First-principles data

LuAlO3 (LuAP) (space group Cm, No. 8) was studied in PBE, where its mean distance from the Lu site to its first shell of neighbours equals 2.195 Å. Within PBE, GaLuO3 (space group Cm, No. 8) (remark: doubtful: the cells may differ in a second way, such as a distortion that only some of them made, so their differences needn't come from the stated change) is found to have a mean distance from the Lu site to its first shell of neighbours of 2.253 Å.